DFT results

We ran r2SCAN+D3(BJ)-ATM on a Cl atom occupying a P lattice site (ClP) in rhombohedral Rh4SiP (R-3m) (1 in 4) and found that its average DOS within approximately ±0.4 eV of the Fermi level is 0.464 states/eV per atom.
We ran r²SCAN on the (110) surface of WMoGe4 (P4/mmm) (7.0 Å film) and found that its average DOS within approximately ±0.2 eV of the Fermi level is 0.690 states/eV per atom.
We ran HISS on the (100) surface of NaSr3Sb2H (Immm) (4.7 Å film) and found that its calculated direct gap Eg,dir is 1.527 eV.
We ran r²SCAN on tetragonal Mg2Y3Ag (1 1 0) (P4/mmm) (7.8 Å film) and found that its calculated band gap is 0.00 eV.
When orthorhombic InAl4P4Sb (Imm2) is calculated with M08-SO, the calculated band gap is 2.40 eV.
We ran HSE on trigonal HfPd3Al2 (10-10) (P-3m1) (7.7 Å film) (remark: doubtful: it includes the strain energy of another functional's geometry) and found that its γ_surf is 1.70 J/m^2.
We ran GGA-PBEsol on rhombohedral Ba4Zn2In (10-11) (R-3m) (14.6 Å film) and found that its work function is 2.36 eV.
When a neutral vacancy on the Zr sublattice (VZr) in tetragonal ZrNi2Cu (I4/mmm) (32-atom cell) is calculated with r²SCAN, the average nearest-neighbor outward relaxation at the defect site is -0.103 Å and the maximum host-atom displacement is 0.114 Å.
We ran PBEsol+DMFT on a P atom occupying an As lattice site (PAs) (site 1 of 3) in orthorhombic Ca2MnNi3As4 (C222) (1 in 12) and found that its max. long-lived d moment (PM state) is 3.173 μB and its largest unscreened (instantaneous) d-shell local moment is 3.400 μB.
When a neutral Au vacancy (site 2 of 3) in Sr2Au4AgSn3 (P-4m2) (30-atom cell, from the pure elements) is calculated with GGA-PBEsol, the defect formation enthalpy ΔHf is 0.76 eV.
When a Si atom occupying a Fe lattice site (SiFe) (site 1 of 2) in CaTi2O4-type Fe3O4 (1 in 18) is calculated with r²SCAN (remark: not the ground state; doubtful: the average over energy may be far from the value at the Fermi level itself, and can even change the other way), the average DOS within approximately ±0.4 eV of the Fermi level is 0.301 states/eV per atom.
We ran r²SCAN on the (10-10) surface of In2AlAs3 (P63mc) (7.3 Å film) and found that its ionisation energy is 5.18 eV.
We ran HISS on tetragonal ScZrRuIn (1 1 0) (P4mm) (4.5 Å film) (remark: doubtful: it includes the strain energy of another functional's geometry) and found that its γ_surf is 1.60 J/m^2.
When a sheet of ZrPt2Se4Te2 (Cm) (2 layers) is calculated with r2SCAN+D3(BJ), the nearest-neighbor distance averaged over all atoms is 2.584 Å, the separation of the outermost nuclei along the surface normal is 9.557 Å and the avg. interlayer spacing is 6.062 Å.
When Mn2IrSi (F-43m) is calculated with LDA, the average DOS within approximately ±0.4 eV of the Fermi level is 0.685 states/eV per atom, the spin polarization ratio near the Fermi energy is 73.86 % and the largest on-site spin moment is 2.833 μB.
When tetragonal Li2WPd9 (P4/mmm) is calculated with GGA-PBEsol, the V/N is 14.2 Å^3/atom.
We ran GGA-PBEsol on an Ag atom occupying a Ni lattice site (AgNi) (site 1 of 2) in rhombohedral CaNi4O8 (R-3m) (1 in 8) and found that its average DOS within approximately ±0.4 eV of the Fermi level is 0.534 states/eV per atom, its spin polarization ratio near the Fermi energy is 30.04 %, its M_tot per cell is 2.76 μB and its largest on-site spin moment is 1.129 μB.
We ran GGA-PBEsol on orthorhombic YScO3 (0 0 1) (Pnma) (8.1 Å film) and found that its γ_surf is 1.44 J/m^2.
We ran GGA-PBEsol on a B atom occupying a Ge lattice site (BGe) in monoclinic Sr2GeO4 (P21/c) (1 in 4) and found that its M_tot per cell is 1 μB and its largest on-site spin moment is 0.428 μB.
When hexagonal ZrCuGa (11-20) (P-6m2) (4.1 Å film) is calculated with r²SCAN, the γ_surf is 1.89 J/m^2.
When F substituting for S in HfTaSSe3 (P3m1) (1 in 4) is calculated with HSE06+D3(BJ) (remark: doubtful: it includes the strain energy of another functional's geometry), the substitution energy E_sub is -1.16 eV.
When tetragonal CdHgGeSiP4 (I-4) is calculated with GGA-PBEsol, the incompressibility is 79 GPa.
We ran HSE on monoclinic ordered GeSe0.5Te0.5 (0 1 0) (Cm) (4.0 Å film) and found that its ionisation energy is 5.29 eV.
When a (100) film of BaZrN2 (about 10 Å thick) is calculated with GGA-PBEsol, the electron affinity is 1.41 eV.
We ran HSE on a Pb atom occupying an In lattice site (PbIn) in rhombohedral Cd2In3AlO8 (R-3m) (1 in 6) (remark: doubtful: it includes the strain energy of another functional's geometry) and found that its substitution energy E_sub is 3.04 eV.
We ran LDA on a Sb atom occupying a Zr lattice site (SbZr) (next to 6 S) in trigonal Zr3S3Se2Te (P3m1) (1 in 12) and found that its average DOS within approximately ±0.4 eV of the Fermi level is 0.172 states/eV per atom.
We ran WC on trigonal W2RuNi2Si4 (11-20) (P3m1) (7.8 Å film) (remark: doubtful: it includes the strain energy of another functional's geometry) and found that its γ_surf is 2.09 J/m^2.
When Zr substituting for Bi in a sheet of Bi2Sb2S3Te3 (1 in 4) is calculated with r²SCAN, the lattice parameter a is 4.134 Å, the b lattice parameter is 7.047 Å, the separation of the outermost nuclei along the surface normal is 7.928 Å, the ⟨d⟩ from the doped site to its 6 NNs is 2.723 Å and the relative variation of the area per atom is -1.427 %.
When a Fe atom occupying an Al lattice site (FeAl) in tetragonal NiAl2O4 (I41/amd) (1 in 8) is calculated with r²SCAN (remark: doubtful: it includes the strain energy of another functional's geometry), the substitution energy E_sub is 3.64 eV.
We ran PET-OMat-S (machine-learned potential) on Cu6Ru6NbIr3 (P3m1) and found that its arithmetic mean of the Voigt and Reuss shear moduli is 93.13 GPa, its isotropic Young's modulus in the Voigt–Reuss–Hill (VRH) scheme is 244.1 GPa, its Γ-point frequency of the computational cell's topmost phonon branch is 250.7 cm-1, its ΔH_mix relative to Cu3Ru3Ir2 (P-3m1) and Cu3Ru3Nb2 (P-3m1) is 21.38 meV/atom, its Poisson's ratio (Voigt–Reuss–Hill average) is 0.311 and its longitudinal sound speed in the polycrystalline material is 5.195 km s⁻¹.
When orthorhombic Ba2PbF6 (0 0 1) (Immm) (6.4 Å film) is calculated with HISS, the calculated direct gap Eg,dir is 6.805 eV.
When cubic Ti3NbAl12 (Im-3m) is calculated with vdW-DF (remark: doubtful: it includes the strain energy of another functional's geometry), the ΔH_mix relative to TiAl3 (Pm-3m) and NbAl3 (Pm-3m) is -0.997 meV/atom.